* reaction Al(CH3)(Cp)* → Al(CH3)* + (Cp)* on Al/Ir-terminated IrAl(110): r²SCAN+rVV10//rev-vdW-DF2 (remark: this method puts whole depositions too far uphill) reaction energy at infinite separation of the adsorbed species 0.27 eV
* clean (110) surface of molybdenum, reaction [C5H7O2]* + Mo(PhEt)2 → [C5H7O2]Mo(PhEt)* + PhEt (Mo(PhEt)2 = bis(ethylbenzene)molybdenum) at a full inhibitor layer of acetylacetone (enol) (bound by Hacac → C5H7O2* + ½ H2; 3.3 per nm²), less one molecule per cell,, 1.54 nm² of surface per supercell: optB88-vdW//r²SCAN+rVV10 (remark: not checked against measurements; a spectator ligand has slipped on or left its metal) ΔE_rxn (separated reactants → adsorbed products) -0.81 eV
* clean (110) surface of RuAl, etch step XeF2(g) → F (on 2 Al) + XeF (on 1 Ru) (XeF2 breaking its Xe-F bond), periodic surface cell, 1.00 nm² in area: RPBE//r²SCAN+rVV10 (remark: not checked against measurements; its electronic state is in doubt; r2SCAN+rVV10's magnetism here may be an artefact) reaction energy referenced to the separated reactants -2.16 eV
* reaction H2* → 2 H* on Ru(0001) precovered with 0.6 cymene per nm², 1.59 nm² cell, cymene: p-cymene: optB88-vdW//rev-vdW-DF2 (remark: not checked against measurements) reaction energy at infinite separation of the adsorbed species -0.61 eV